First-principles data

HSE gives Hg on Ga's site in InGaZnO4 (space group P2/m) (Ga and Zn ordered in rows, charge 0, spin 1/2, about Cs symmetry) a net spin on all the Ga atoms of -0.01 electrons, a net spin on all the Hg atoms of 0.19 electrons, a net spin on all the In atoms of 0.00 electrons, a net spin on all the O atoms of 0.82 electrons and a net spin on all the Zn atoms of 0.00 electrons. HSE gives substitutional magnesium on the gallium site adjacent to a nitrogen-site vacancy in wurtzite gallium(III) nitride (space group P6₃mc) (+1 charge state, S = 1/2, symmetry close to Cs) (remark: this charge is never the stable one) a net spin on all the Ga atoms of 0.55 electrons, a net spin on all the Mg atoms of 0.12 electrons and a net spin on all the N atoms of 0.33 electrons. DD-PBE0 on HSE06 geometries predicts that N on O's site next to a vacancy of O in beta-Ga2O3 (space group C2/m) (charge +2, spin 1/2, on the O site with 4 Ga at a mean 2.01 Å and the O site with 3 Ga at a mean 1.87 Å, about C1 symmetry) has a net spin on all the Ga atoms of -0.01 electrons, a net spin on all the N atoms of 0.88 electrons and a net spin on all the O atoms of 0.13 electrons.